Calculated properties

Formula  System  Functional  Remark  Product-state length of the newly formed Si–N bond [Å]
amorphous Si₃N₄ with surface densities of 4.3 NH₂ and 4.3 NH per nm²  reaction N-H* + SiH3Cl → N-SiH3* + HCl, 1.16 nm² of surface per supercell  r2SCAN+rVV10  its edge-sharing tetrahedra may be unusually reactive; one patch of a glass that a learned potential made; the slab has a lower form  1.72